Crystal; Symmetry; Case; lab value; Functional; Remark; Result
monoclinic ZrO2; P2_1/c, no. 14; germanium substitutional on zirconium (Ge(Zr)); -; G0W0 from r2SCAN + r2SCAN relaxation energies; "the host's gap may be too narrow; the carriers probably lie mostly on the host's atoms; not converged with the cell's size; not checked against measurements"; ε(-2/0) − E_v 3.90 eV
N on S's site in free-standing monolayer PdS2 (pentagonal); -; -; -; HSE; such values missed their lab check; "ε(-1/0) − E_v 2.21 eV; E_c − ε(-1/0) -0.02 eV; absolute (0/-1) transition level (vacuum level = 0) -4.00 eV"
Os substituting for Mo in free-standing monolayer 2H-MoTe2; -; -; -; HSE; such values missed their lab check; "ε(+1/+2) − E_v -0.14 eV; E_c − ε(+1/+2) 1.71 eV; absolute (+2/+1) transition level (vacuum level = 0) -5.36 eV; ε(0/+1) − E_v 0.47 eV; E_c − ε(0/+1) 1.10 eV; absolute (+1/0) transition level (vacuum level = 0) -4.74 eV"
HfZrO4; P2_1, no. 4; copper substitutional on zirconium (Cu(Zr)), an ordered alloy; -; G0W0 from r2SCAN + r2SCAN relaxation energies; "less sure for a partly filled d or f shell; the host's gap may be too narrow; not converged with the cell's size; not checked against measurements"; ε(-3/-2) − E_v 4.25 eV
substitutional Cu on the Sn site in freestanding 1T-SnS2 monolayer; -; -; -; dielectric-dependent range-separated hybrid r2SCAN; such values missed their lab check; "ε(-1/0) − E_v 1.74 eV; E_c − ε(-1/0) 1.85 eV; absolute (0/-1) transition level (vacuum level = 0) -6.29 eV; ε(-2/-1) − E_v 3.09 eV; E_c − ε(-2/-1) 0.50 eV; absolute (-1/-2) transition level (vacuum level = 0) -4.94 eV"
Si_Ga defect in a free-standing GaSe monolayer; -; -; -; r2SCAN+rVV10; "one charge is never the lowest in HSE06 (negative U); such values missed their lab check"; "ε(0/+1) − E_v 1.88 eV; E_c − ε(0/+1) 0.71 eV; absolute (+1/0) transition level (vacuum level = 0) -4.21 eV; ε(-1/0) − E_v 1.95 eV; E_c − ε(-1/0) 0.64 eV; absolute (0/-1) transition level (vacuum level = 0) -4.13 eV"
alpha-As2Te3; C2/m, no. 12; silicon substitutional on arsenic (Si(As)), on the 4i site with 6 Te neighbours at a mean 2.87 Å; -; G0W0 from r2SCAN + r2SCAN+rVV10 relaxation energies; "spin-orbit coupling matters here, and is left out; a charge may not be stable; not converged with the cell's size; not checked against measurements"; "ε(0/+1) − E_v 0.39 eV; ε(-1/0) − E_v 0.42 eV"
an adatom of H on free-standing monolayer GeSe (puckered); -; -; -; r2SCAN+rVV10 with spin–orbit coupling; "one charge is never the lowest in HSE06 (negative U); such values missed their lab check"; "ε(0/+1) − E_v 0.87 eV; E_c − ε(0/+1) 0.69 eV; absolute (+1/0) transition level (vacuum level = 0) -4.10 eV; ε(-1/0) − E_v 0.74 eV; E_c − ε(-1/0) 0.82 eV; absolute (0/-1) transition level (vacuum level = 0) -4.23 eV"
rhombohedral GeTe; -; ruthenium at an interstitial site (Ru(i)); -; G0W0 from r2SCAN + r2SCAN+rVV10 relaxation energies; "a lower state may be missing; spin-orbit coupling matters here, and is left out; less sure for a partly filled d or f shell; a charge may not be stable; not converged with the cell's size; not checked against measurements"; "ε(-1/0) − E_v 0.48 eV; ε(-2/-1) − E_v 0.54 eV"
quartz (SiO2); P3_221, no. 154; arsenic substitutional on oxygen (As(O)), in its lowest form at each charge; -; r²SCAN; "the spin is unsure; not checked against measurements"; "ε(0/+1) − E_v 1.66 eV; dε(+1/0)/dP, referenced to the VBM 64 meV/GPa; pressure derivative of the (+1/0) level depth below the conduction-band minimum 29 meV/GPa"
Nb on Mo's site beside an adatom of H in free-standing monolayer 2H-MoS2; -; -; -; dielectric-dependent range-separated hybrid r2SCAN; "depends on the cell's size; the same atoms are lower as another defect; such values missed their lab check"; "ε(0/+1) − E_v 0.10 eV; E_c − ε(0/+1) 2.65 eV; absolute (+1/0) transition level (vacuum level = 0) -6.56 eV"
diamond cubic Si; Fd-3m, no. 227; substitutional scandium (Sc(Si)), in its lowest form at each charge; -; DD-r2SCAN; -; "ε(-1/0) − E_v 0.35 eV; dε(0/-1)/dP, referenced to the VBM 13 meV/GPa; pressure derivative of the (0/-1) level depth below the conduction-band minimum -30 meV/GPa"
CuAu-I GaAlAs2; -; copper substitutional on gallium (Cu(Ga)), an ordered alloy; -; r2SCAN with HSE06 band edges; "less sure for a partly filled d or f shell; this method missed its lab check"; "ε(-1/0) − E_v 0.26 eV; E_c − ε(-1/0) 1.59 eV; ε(-2/-1) − E_v 0.89 eV; E_c − ε(-2/-1) 0.96 eV"
B-Ta2O5; C2/c, no. 15; arsenic substitutional on tantalum (As(Ta)); -; HSE; "a charge may not be stable; the carriers may be the host's own; the host's gap is unsure"; "ε(+1/+2) − E_v 0.67 eV; E_c − ε(+1/+2) 4.09 eV"
diamond-cubic Ge; Fd-3m; Fe on Ge's site; Ge (Fd-3m): defect level above the valence band 0.34 eV (for Fe, double acceptor, first ionization), defect level below the conduction band 0.27 eV (for Fe, second acceptor level of double acceptor); r2SCAN with HSE06 band edges; "an unsure finite-size correction; spin-orbit coupling matters here, and is left out; less sure for a partly filled d or f shell; a charge may not be stable; this method missed its lab check"; "ε(-2/-1) − E_v 0.72 eV; E_c − ε(-2/-1) 0.04 eV"
wurtzite GaN; P63mc; Ge on N's site, net spin 0 μB at charge +5 and 1 μB at charge +4, in a metastable form at charge +5; -; HISS; "it has rearranged away from the named sites; the same atoms are lower as another defect; one charge is never the lowest (negative U); an unsure charge correction; this method missed its lab check"; "ε(+4/+5) − E_v 0.29 eV; E_c − ε(+4/+5) 3.77 eV"
oxygen interstitial (O_i) in amorphous In-Ga oxide with In:Ga = 1:1; -; at a site where it rests at charge 0 as a peroxide ion, with O bonded to Ga at 1.90 Å, In at 2.18 Å, In at 2.53 Å, and O bonded to In at 2.13 Å, In at 2.43 Å; -; HSE; "a learned potential made the glass; not checked against measurements, and a related check on crystals missed; one site in one model"; ε(-2/0) − E_v 1.61 eV
YAG (Y3Al5O12); -; tungsten at an interstitial site (W(i)); -; G0W0 from r2SCAN + r2SCAN relaxation energies; "a lower state may be missing; spin-orbit coupling matters here, and is left out; less sure for a partly filled d or f shell; an unsure finite-size correction; the host's gap may be too narrow; not converged with the cell's size; not checked against measurements"; ε(+5/+6) − E_v 1.70 eV
InGaZnO4; P2/m, no. 10; tungsten-vacancy pair (W(In)–v(Zn)), with its cations ordered, in its lowest form at each charge; -; HSEsol; not checked against measurements; "ε(0/+1) − E_v 2.78 eV; dε(+1/0)/dP, referenced to the VBM -6 meV/GPa; pressure derivative of the (+1/0) level depth below the conduction-band minimum 29 meV/GPa"
cubic Sc2O3; Ia-3; Mg on Sc's site, on the 24d site with 6 O neighbours at a mean 2.12 Å; -; HSE; "a charge may not be stable; the host's gap may be too narrow; not checked against measurements"; "ε(+1/+3) − E_v 0.11 eV; E_c − ε(+1/+3) 5.61 eV"
vacancy of S in free-standing monolayer MoSSe (Janus 2H); -; -; -; HSE; "a charge is only barely stable; such values missed their lab check"; "ε(0/+1) − E_v 0.03 eV; E_c − ε(0/+1) 2.08 eV; absolute (+1/0) transition level (vacuum level = 0) -6.04 eV"
β-Si3N4; P63/m; Pd on Si's site, net spin 2 μB at charge 0 and 3 μB at charge -1; -; HSE; the spin is unsure; "ε(-1/0) − E_v 1.44 eV; E_c − ε(-1/0) 4.33 eV"
monoclinic HfO2; P2_1/c, no. 14; boron at an interstitial site (B(i)), net spin 1 μB at charge +2 and 0 μB at charge +1, in a metastable form at charge +1; -; DD-r2SCAN; one charge is never the lowest (negative U); "ε(+1/+2) − E_v 4.23 eV; E_c − ε(+1/+2) 2.35 eV"
W substituting for S in free-standing monolayer 2H-WS2; -; -; -; r2SCAN+rVV10; such values missed their lab check; "ε(0/+1) − E_v 0.68 eV; E_c − ε(0/+1) 1.29 eV; absolute (+1/0) transition level (vacuum level = 0) -5.27 eV; ε(-1/0) − E_v 1.76 eV; E_c − ε(-1/0) 0.21 eV; absolute (0/-1) transition level (vacuum level = 0) -4.19 eV"